Simulation summary

When the (110) surface of Ta8Ru (space group I4/mmm) (13.8 Å film) is calculated with rev-vdW-DF2 (remark: doubtful: it includes the strain energy of another functional's geometry), the γ_surf is 2.83 J/m^2.
We ran LDA on the (010) surface of Rb2AgTaS4 (space group Fddd) (10.1 Å film) (remark: doubtful: it includes the strain energy of another functional's geometry) and found that its γ_surf is 0.30 J/m^2.
We ran HSE06 on the (112̄0) trigonal MnFe₂Ni surface (space group P3m1, no. 156) (3.7 Å slab) (remark: doubtful: it includes the strain energy of another functional's geometry) and found that its γ_surf is 1.36 J/m^2.
We ran PBEsol on the (101̄1) hexagonal terbium diboride surface (space group P6/mmm, no. 191) (9.0 Å slab) and found that its γ_surf is 2.00 J/m^2.
When the (101̄0) trigonal Pb₆STe₅ surface (space group P3̄m1, no. 164) (3.9 Å slab) is calculated with r2SCAN, the γ_surf is 0.42 J/m^2.
When the (001) monoclinic ScBN₂ surface (space group C2/m, no. 12) (4.9 Å slab) is calculated with r2SCAN, the γ_surf is 0.55 J/m^2.
When the (100) surface of Ca2CuF8 (space group C2/m) (8.9 Å film) is calculated with r2SCAN, the γ_surf is 0.56 J/m^2.
When the (101̄0) trigonal Pb₂CdSe₃ surface (space group P3̄m1, no. 164) (3.6 Å slab) is calculated with r²SCAN+rVV10+SOC (remark: doubtful: it includes the strain energy of another functional's geometry), the γ_surf is 0.51 J/m^2.
When the (010) orthorhombic SrMgH₄ surface (space group Cmc2₁, no. 36) (19.9 Å slab) is calculated with sX-LDA (remark: doubtful: it includes the strain energy of another functional's geometry), the γ_surf is 0.42 J/m^2.
We ran HSE06 on the (110) tetragonal ZrTa₅Nb₄ surface (space group P4/mmm, no. 123) (9.3 Å slab) (remark: doubtful: it includes the strain energy of another functional's geometry) and found that its γ_surf is 2.25 J/m^2.
We ran LDA on the (010) surface of RbAu2PSe4 (space group I222) (16.0 Å film) (remark: doubtful: it includes the strain energy of another functional's geometry) and found that its γ_surf is 0.16 J/m^2.
When the (100) tetragonal Ta₂Mo surface (space group P4/nmm, no. 129) (8.0 Å slab) is calculated with SevenNet-l3i5 (machine-learned potential), the γ_surf is 2.45 J/m^2.
When the (101̄1) rhombohedral Pt₂Sn₃ surface (space group R3̄c, no. 167) (8.3 Å slab) is calculated with PET-OMat-S (machine-learned potential), the γ_surf is 0.78 J/m^2.
We ran HSE06 on the (100) tetragonal Cs₂PbCl₂At₂ surface (space group I4/mmm, no. 139) (14.1 Å slab) and found that its γ_surf is 0.12 J/m^2.
When the (101) tetragonal Sr₃Au₂Sn surface (space group P4/mmm, no. 123) (7.2 Å slab) is calculated with r2SCAN, the γ_surf is 0.71 J/m^2.
When the (101̄0) rhombohedral Ca₄Mg₃ surface (space group R3̄, no. 148) (8.6 Å slab) is calculated with BEEF-vdW (remark: doubtful: it includes the strain energy of another functional's geometry), the γ_surf is 0.63 J/m^2.